First-principles data

a-InGaZnO4, O atom (bonded to 2 In and 2 Zn at 1.93 to 2.25 Å), pristine, quenched model 7; r2SCAN with semicore states (remark: such values missed their lab check; a learned potential made the glass); quadrupole coupling C_Q of ¹⁷O 1.82 MHz